DFT results

Task: estimate the r2SCAN+rVV10 result for Rb₂SnTeS₅ [Cmc2₁, no. 36].
Answer: number of electrons in occupied 4p states per Rb atom 6.0, DOS-weighted average of E − E_VBM over occupied Rb 4p states -10.02 eV, number of electrons in occupied 5s states per Sn atom 1.2, DOS-weighted average of E − E_VBM over occupied Sn 5s states -8.28 eV, number of electrons in occupied 5p states per Sn atom 2.0 and number of electrons in occupied 5s states per Te atom 1.9

Task: estimate the r2SCAN+rVV10 result for KTlBr₄ [Pnna, no. 52].
Answer: number of electrons in occupied 3p states per K atom 6.0, DOS-weighted average of E − E_VBM over occupied K 3p states -11.71 eV, number of electrons in occupied 6s states per Tl atom 1.1, DOS-weighted average of E − E_VBM over occupied Tl 6s states -5.59 eV, number of electrons in occupied 6p states per Tl atom 1.4 and number of electrons in occupied 4p states per Br atom 5.4